Simulation summary

compound	case	method	remark	⁷¹Ga quadrupole coupling constant (C_Q) [MHz]	quadrupolar asymmetry parameter ηQ
melt-quenched amorphous InGaZnO4 (quench rate 3 K/ps)	Ga atom (neighbours O at 1.82, 1.84 and 1.88 Å; H at 1.63 Å; nearest metal In at 2.89 Å; 1.63 Å from the defect) at interstitial H (charge -1; as H on metal; nearest metals Ga at 1.6 Å, In at 2.1 Å, Zn at 2.6 Å, Zn at 3.2 Å and Zn at 3.3 Å)	HSE06 on r2SCAN geometries	such values missed their lab check; a learned potential made the glass; usually not the lowest form at this charge; includes a lasting rearrangement of the glass	12.7	0.81